Compound  Space group  Case  Functional  Remark  Result  expt.
HfO$_{2}$ (Pbcn, SG 60) with scandium at 6.25% of cation sites, charge neutrality being kept by oxygen vacancies at 1.56% of oxygen sites  -  fully relaxed, single Hf$_{30}$Sc$_{2}$O$_{63}$ SQS  r2SCAN  not checked against measurements  short lattice constant of the pseudocubic cell 4.911 angstrom; intermediate edge length of the pseudocubic cell 5.227 angstrom; longest cell edge in the pseudocubic setting 5.724 angstrom  -
copper  No. 225  (430)-oriented surface, non-reconstructed, misoriented from the (110) plane  r2SCAN+rVV10 on rescaled PBEsol geometries  not checked against measurements  workfunction 4.4 eV  Cu (Fm-3m): work function 4.8 eV (photoelectric)
the gas-phase ligand exchange YCl3 + Al(CH3)3 → Y(CH3)Cl2 + Al(CH3)2Cl  -  -  collision-limit rate theory on ωB97M-V//ωB97X-D3(BJ)  not checked against measurements; no saddle was found, and the real rate may be far lower; the pair may be trapped as a complex  log₁₀ of an upper limit to the reaction efficiency per collision at 100 °C in the high-pressure limit -7.3; log₁₀ of an upper limit to the reaction efficiency per collision at 200 °C in the high-pressure limit -5.4; log₁₀ of an upper limit to the reaction efficiency per collision at 300 °C in the high-pressure limit -4.2; log₁₀ of an upper limit to the reaction efficiency per collision at 400 °C in the high-pressure limit -3.3  -
2×1 reconstruction of the clean Ge(001) surface  -  reaction BH3(g) → BH2* + H* (dissociative adsorption) at neighbouring atoms of two dimers in one row (bare Ge and bare Ge), 2.56 nm² slab cell  r2SCAN+rVV10  -  B-Ge internuclear distance across the new bond in the optimized product structure 1.98 angstrom; H-Ge internuclear distance across the new bond in the optimized product structure 1.54 angstrom  -
Sc- and Ta-codoped o-Hf$_{0.5}$Zr$_{0.5}$O$_{2}$ (Pca2₁), Sc at 3.12% and Ta at 3.12% of the cation sublattice  -  σ = 0, one Hf$_{15}$Zr$_{15}$ScTaO$_{64}$ SQS supercell, coherent polarization reversal with polar/spacer layer exchange  r2SCAN  the same calculation in r2SCAN+rVV10 missed its lab check; another path to the same state is lower; real films switch at far lower fields  E$_{c}$,int from the path's maximum slope, forward direction 12.5 MV/cm; intrinsic E$_{c}$ from the steepest slope of the path (backward) 12.7 MV/cm  -
Ru(CH2C(CH)CH2)(CO)3 adsorbed on Ru(0001) precovered with 12.6 O per nm²  -  simulation cell of 1.59 nm² in the surface plane  r2SCAN+rVV10//rev-vdW-DF2  the same calculation in rev-vdW-DF2 missed its lab check on clean surfaces  E$_{f}$ (vs. Ru(s), CH$_{4}$(g), H$_{2}$O(g), H$_{2}$(g)) 11.62 eV  -
bare (100) face of TiN  -  reaction Ru(tmm)(CO)3 → Ru(tmm)(CO)2* + CO* (Ru(tmm)(CO)3 = tricarbonyl(trimethylenemethane)ruthenium) at a full inhibitor layer of benzenethiol (bound by PhSH → C6H5S* + ½ H2; 2.8 per nm²), less one molecule per cell,, lateral cell area: 1.78 nm²  r2SCAN+rVV10  not checked against measurements; a spectator ligand has slipped on or left its metal; an unconfirmed saddle; its electronic state is in doubt  transition-state energy relative to the adsorbed state 1.52 eV  -
F on O's site in amorphous In-Zn oxide (In:Zn = 1:1)  -  charge +1, as a fluoride ion, with F bonded to Zn at 2.09 Å, In at 2.27 Å, In at 2.28 Å  r2SCAN  a learned potential made the glass  highest harmonic frequency from a partial Hessian of the defect atoms only 319 cm-1; Bader partial charge on that fluorine -0.81 e  -
the gas-phase reaction InBr3(NCMe) → InBr3 + MeCN  -  NCMe: acetonitrile  ωB97M(2)//PBE0-D3(BJ)  this method missed its lab check  bond dissociation enthalpy, ΔH_298 81.7 kJ mol⁻¹  -
hydroxylated wurtzite ZnO(0001), OH_br density = 5.6 nm⁻² (br = bridging)  -  reaction O-H* + ZrCp(NMe2)3 → O-Zr(C5H5)(NMe2)2* + HNMe2 (first ligand exchange), 1.08 nm² slab cell  rev-vdW-DF2//r2SCAN+rVV10  not checked against measurements; the polar slab has an unscreened field  E$_{ads}$ before reaction (negative = bound) -1.93 eV; energy of reaction from isolated reactants to isolated products, at the best site identified -2.80 eV  -
ordered GeSe$_{0.75}$S$_{0.25}$  No. 2  Al$_{\mathrm{Ge}}$ defect, ordered alloy phase, 2i site with 1 S and 2 Se in the first coordination shell, ⟨d⟩ = 2.53 Å, atoms exchanged with pure-element reservoirs  HSE06  not checked against measurements  ΔH$_{f}$ (E$_{F}$ = E$_{VBM}$ + E$_{g}$/2) -0.38 eV; preferred defect charge q with the electron chemical potential at mid-gap -1 e; formation energy (charge +1, Fermi level at VBM) -1.04 eV; formation energy (charge 0, Fermi level at VBM) -0.36 eV; formation energy (charge -1, Fermi level at VBM) 0.35 eV  -
gas-phase dissociation Mn(MeCp)(CO)3⁺ → Mn(MeCp)(CO)2 + CO⁺  -  -  ωB97M-V//ωB97X-D3(BJ)  not checked against measurements; the double hybrid and the other functionals disagree; a ground state's spin is unsure  dissociation energy (T = 0 K) 8.80 eV  -
isolated system of one neutral manganese atom and one neutral tungsten atom  -  lowest-lying state found, unrestricted orbitals  scalar-relativistic r2SCAN  spin-contaminated, so the true ground state's may differ  net number of unpaired spins at a separation of 1.8 Å 1; net number of unpaired spins at a separation of 2 Å 1  -
m-hafnium(IV) oxide  -  Mo$_{\mathrm{i}}$ defect, most stable configuration of each charge state  r2SCAN  the spin is unsure; not checked against measurements  minimum principal component of the elastic dipole tensor for q = 0 (positive = expansive) 12.9 eV; median of the three elastic dipole tensor eigenvalues for the defect with charge 0 (positive when the crystal tends to expand) 17.6 eV; largest principal value of the elastic dipole tensor in charge state 0 (positive for lattice expansion) 26.1 eV  -
Σ3 (112)[1-10] symmetric tilt grain boundary in bcc Mo  -  -  r2SCAN  not checked against measurements  work of separation per unit area 5.64 J/m2  -
one W atom on free-standing pristine monolayer 1H-WSe2, at 4% biaxial tension  -  -  rev-vdW-DF2 on r2SCAN+rVV10 geometries  not checked against measurements; the top is a crossing of two electronic states; assumes that the spin changes freely  barrier to cross the sheet from its most stable binding site 3.89 eV  -
Rh single atom on pristine 2D hexagonal bilayer SiO$_{2}$, free-standing  -  as adsorbed  r2SCAN+rVV10  -  Q$_{B}$(Rh) 0.05 e; atomic moment of rhodium by Hirshfeld analysis 1.01 μ_B; M$_{tot}$ 1 μ_B; r$_{min}$(Rh–O) 2.49 angstrom; r$_{min}$(Rh–Si) 3.02 angstrom  -
H-passivated Si(001)-(2×1) with rebonded SB step edges  -  reaction SiCl2(g) + H* → SiHCl2* (insertion in a surface bond) at a surface Si atom that is rebonded to a step, 4.73 nm² slab cell  HSE06-D3(BJ)//r2SCAN+rVV10  not checked against measurements  E$_{ads}$ before reaction (negative = bound) -1.00 eV; energy of reaction, from isolated reactants to product -2.21 eV  -
the reaction SiHCl3* → SiHCl2* + Cl* on Si-terminated tetragonal MoSi2(112)  -  -  RPBE//rev-vdW-DF2  -  TS energy vs. gas-phase reactant 1.04 eV  -
dissociative electron ionisation of isolated CF$_{3}$COOH (products: CF$_{3}$CO, OH⁺, 2 e⁻)  -  parent molecule: trifluoroacetic acid  CCSD(T)//ωB97X-D3(BJ)  -  thermochemical threshold at 0 K 17.56 eV  -
the gas-phase oxidative addition IrCp(CO) + HI → IrHCpI(CO)  -  -  ωB97M-V//ωB97X-D3(BJ)  this method missed its lab check on transition metals' reaction enthalpies; strong spin-orbit coupling is left out  ΔH$_{r}$(T = 298 K) -285.7 kJ mol⁻¹; reaction Gibbs free energy (T = 100 °C, p = 1 bar) -225.0 kJ mol⁻¹; reaction Gibbs free energy (T = 200 °C, p = 1 bar) -208.3 kJ mol⁻¹; reaction Gibbs free energy (T = 300 °C, p = 1 bar) -191.5 kJ mol⁻¹; reaction Gibbs free energy (T = 400 °C, p = 1 bar) -174.8 kJ mol⁻¹  -
hydroxylated monoclinic ZrO2(-111), with 4.5 bridging OH per nm²  -  surface Zr atom (bonded to 6 O; 1.4 Å below the adsorbate-free surface's top heavy atom) beside reacted SiMe3Cl (split into C3H9Si (on O) and Cl (on Zr)), coverage 0.75 per nm²  PBEsol ΔSCF on r2SCAN+rVV10 geometries  its lab check passed, but had no case like this; its calibration, in a metal, may not carry over; other products may be lower; less sure for a transition metal in a compound  Zr 3d5/2 XPS peak position on a binding-energy scale zeroed at the adsorbate-free surface's vacuum level and calibrated with one measured line 186.12 eV  -
antipolar orthorhombic (Pbca) ZrO$_{2}$ with Ge on 3.12% of cation sites and uncompensated O vacancies on 3.12% of O sites  -  fully relaxed, single Zr$_{31}$GeO$_{62}$ SQS  LDA  not checked against measurements  relative energy (polar Pca2_1 phase = 0) -4.4 meV per formula unit  -
unmodified α-MoO$_{3}$(010) surface  -  ligand transfer O* + SOCl2 → O-SOCl* + Cl*, which hands Cl to a top Mo atom (originally bonded to 6 O), lateral cell area of 1.29 nm²  rev-vdW-DF2//r2SCAN+rVV10  not checked against measurements; the ligand ends on another atom; the slab may be too thin  lowest reaction energy found among the sites, separated reactants to product 0.63 eV  -